Q: What does DD-RSH-CAM give for Ir_Zn in tetragonal MgZnSe2 [P-4m2] (an ordered alloy)?
A: The Ir–Se nearest-neighbour bond length for charge +2 is 2.37 Å, the Ir displacement from the ideal lattice site, charge state +2 is 0.16 Å, the Ir–Se nearest-neighbour bond length for charge +1 is 2.43 Å, the Ir displacement from the ideal lattice site, charge state +1 is 0.02 Å, the Ir–Se nearest-neighbour bond length for charge 0 is 2.49 Å and the Ir displacement from the ideal lattice site, charge state 0 is 0.00 Å.

Task: estimate the RPBE result for an ordered substitutional alloy with P occupying 1/16 of the Ge sites in Ge [Fd-3m] (neutral Ge15P cell of symmetry R3m).
Answer: mean a-axis lattice parameter in terms of the host cell 5.819 Å

Task: estimate the DFT (r2SCAN) result for Si_Hf in ferroelectric orthorhombic HfO2 (net spin 1 μB at charge -1 and 0 μB at charge -2) (remark: such values missed their lab check).
Answer: reorganisation energy λ for q = -1, starting at the q = -2 equilibrium geometry 1.27 eV, dimensionless Huang–Rhys coupling constant S for the defect relaxing in charge state -1 from its charge -2 geometry 30, effective phonon energy ħΩ in charge state -1, along the -1/-2 configuration coordinate 38 meV, reorganisation energy λ for q = -2, starting at the q = -1 equilibrium geometry 0.93 eV, dimensionless Huang–Rhys coupling constant S for the defect relaxing in charge state -2 from its charge -1 geometry 23 and effective phonon energy ħΩ in charge state -2, along the -1/-2 configuration coordinate 33 meV

Task: estimate the harmonic transition-state theory on optB88-vdW//rev-vdW-DF2 result for I elimination from cyclo[CH(SiI2)CHCHCHCH]* to cyclo[CH(SiI)CHCHCHCH]* + I* on HfSi(210) with Si termination (axes b < c < a) (remark: the same calculation in rev-vdW-DF2 missed its lab check on barriers).
Answer: log10 of the forward rate coefficient in s⁻¹ at 200 °C 12.3, log10 of the forward rate coefficient in s⁻¹ at 300 °C 12.3, log10 of the forward rate coefficient in s⁻¹ at 400 °C 12.4 and 300 °C reverse rate constant per site at unit coverages, log10(k/s⁻¹) 10.9

Task: estimate the DFT (PBEsol) result for nitrogen interstitial at the coincident-site interface joining RuAl(110) to the O-terminated α-quartz-type SiO2(0001) face (one solute atom per 1.26 nm², matched at 10:6 surface cells, rotated by 0°, SiO2 strained by 1.1% and -1%) (remark: not checked against measurements; an idealized interface, with no sites tried inside the SiO2; the partner has distorted; the interface was relaxed in a higher electronic state).
Answer: segregation energy of the most favorable segregation site, with respect to an interstitial site in bulk RuAl (negative for binding) -1.38 eV

Q: What does ωB97M-V//r²SCAN+rVV10 give for the reaction O-H* + Sn(NMe2)4 → O-Sn(NMe2)3* + HNMe2 (first ligand exchange) on Si(100)-(2×1):OH,H with one OH and one H per dimer and the OH groups aligned along one side of the row (1.18 nm² cell) (remark: not checked against measurements)?
A: The adsorption energy before reaction (negative if bound) is -1.21 eV, the overall reaction energy, from separated reactants to separated products is -1.30 eV, the reaction energy to the adsorbed product state, referenced to the separated reactants, before desorption is -1.86 eV and the desorption energy of the volatile product is 0.56 eV.

Q: What does transition-state theory on HSE06-D3(BJ)//r²SCAN+rVV10 with a CCSD(T) cluster correction give for the etch step (*O)2SiF2 + ClF3(g) → (*O)SiF3 + *OClF2 (ClF3 breaking the Si-O back bond) on α-quartz SiO2(0001) slab at a geminal hydroxyl coverage of 9.7 OH/nm² (1.44 nm² cell) (remark: r2SCAN+rVV10 missed its lab check on barriers; a lower path may exist)?
A: The log10 of the reaction rate per free site in s⁻¹ from the gas phase at 1 Torr and 25 °C is -19.0, the log10 of the reaction rate per free site in s⁻¹ from the gas phase at 1 Torr and 250 °C is -10.8, the log10 of the reaction rate per free site in s⁻¹ from the gas phase at 1 Torr and 600 °C is -6.2, the log10(k/s⁻¹) for barrier crossing from the adsorbed state at 25 °C is -15.2, the log10(k/s⁻¹) for barrier crossing from the adsorbed state at 250 °C is -3.9 and the log10(k/s⁻¹) for barrier crossing from the adsorbed state at 600 °C is 2.2.

Task: estimate the r²SCAN+rVV10 result for the reaction P-O + CH3OH → P-OCH3 + H-O of one molecule with one P-O bond in amorphous phosphosilicate with a 1:8 phosphorus-to-silicon atom ratio (represented by Si32P4O74) (at one 1.58 Å bond picked for a low transition state, with the attacked P bonded to 4 O, and the leaving O to 1 P and 1 Si at an angle of 137° to the bond, with the molecule beside it, before it reacts) (remark: the glass is a bond-switching model).
Answer: internuclear distance r between the attacked phosphorus and the leaving oxygen 1.58 Å, internuclear distance r between the attacked phosphorus and the oxygen of the attacking molecule 4.06 Å, interatomic distance between the reacting molecule's O and the migrating H 0.97 Å and separation between the departing oxygen and the hydrogen being transferred 3.76 Å

Task: estimate the DFT (r2SCAN) result for an H atom (of a hydroxyl; nearest O at 1.032 and 1.47 Å; its O has Zn at 1.97 Å (which has 4 O), Zn at 2.01 Å (4 O), Zn at 2.02 Å (4 O)) at interstitial H (charge +1; as a hydroxyl; nearest metals Zn at 2.3 Å, Zn at 2.3 Å, Zn at 2.6 Å, Zn at 2.6 Å and Zn at 2.7 Å) in amorphous In-Zn oxide (In:Zn = 1:5) (remark: such values missed their lab check, which had only other elements; a learned potential made the glass).
Answer: ²H quadrupolar coupling constant (C_Q) 0.129 MHz and asymmetry parameter of the nuclear quadrupole interaction 0.11

Q: What does ωB97M-V/SMD//B3LYP-D4 give for the first transition state in the aqueous cleavage of the Si-O bond of Si(OH)3-OAl(OH)3⁻ (a cluster model of a silicate of Al) by H3PO4 (3 further explicit waters, etchant at 1 mol/L, associative path; at this point: Si-O forms)?
A: The Wiberg bond order of the Si–O bond being formed is 0.26.

Q: What does BEEF-vdW on rescaled rev-vdW-DF2 geometries give for inward diffusion of oxygen at the Al-terminated (110) face of γ-TiAl (indices of the four-atom cell, the most weakly bound atom of an adsorbed layer of 4.4 O atoms/nm² (3 per cell), with the others left on the surface, from its most stable site up to 2.15 Å deep to that 2.15 to 5 Å deep) (remark: not checked against measurements; the shallow and deep sites lie at nearly one depth; not the effective barrier, as the route passes a lower minimum that would trap the atom)?
A: The transition-state energy relative to the initial state, excluding zero-point energy is 0.92 eV.

Q: What does DFT (r2SCAN) give for an O atom (bonded to 1 In and 3 Zn; 2.46 Å from the defect) at an O vacancy (charge +2; the missing O was bonded to 4 Zn; nearest metals Zn at 2.0 Å, Zn at 2.4 Å, Zn at 2.8 Å, Zn at 2.8 Å and Zn at 3.1 Å) in amorphous In-Zn oxide (In:Zn = 1:2) (remark: such values missed their lab check; a learned potential made the glass; includes a lasting rearrangement of the glass; the sign means little, as η is near 1)?
A: The C_Q (e²qQ/h) of ¹⁷O is 4.43 MHz and the asymmetry parameter of the nuclear quadrupole interaction is 0.90.